Calculated properties

Pt3Te4 [R3m] was studied in r²SCAN+rVV10, where its bulk modulus equals 56 GPa. MgAu3 [Pm-3m, no. 221] was studied in r2SCAN, where its root-mean-square band velocity at EF equals 12.82 10⁵ m/s, its a-axis plasma energy ħω_p equals 8.51 eV, its ωp,b equals 8.51 eV and its ħω_p,c equals 8.51 eV. the Sr3Ca2YAlSn5O18 (011) surface [P21/m, no. 11] was studied in r2SCAN, where its surface formation energy equals 0.9 J/m^2. Within r2SCAN, InSb2 [P-3m1, no. 164] is found to have a formation energy of 0.0 eV/atom.